Simulation summary

MnP-type PtSi(010) surface, 5.4 Å thick film
functional: RPBE
remark: doubtful: it includes the strain energy of another functional's geometry
surface energy: 1.38 J/m2

C54-TiSi2, biaxially strained by +2.4% in the (001) plane
functional: DFT-r2SCAN
density of states within about 0.4 eV of the Fermi level: 0.342 states/eV per atom

ZnCd4HgS6 (zinc cadmium mercury sulfide) in Pm
functional: MACE-MPA-0+D3(BJ) (machine-learned potential)
shear modulus (Hill average): 15.05 GPa
Young's modulus (Hill average): 41.62 GPa
highest zone-centre vibration of the computed cell: 305.0 cm⁻¹
energy of mixing from Cd5HgS6 and Zn5HgS6 in the Pm structure: 6.346 meV/atom
Poisson's ratio (Hill average): 0.383
longitudinal speed of sound in a polycrystal: 3.918 km/s

YSc2AlN4 in P2/m, neutral Sc vacancy (site 2 of 2), 32-atom cell, from the pure elements
functional: DFT-PBE
remark: doubtful: it includes the strain energy of another functional's geometry
formation energy: 7.49 eV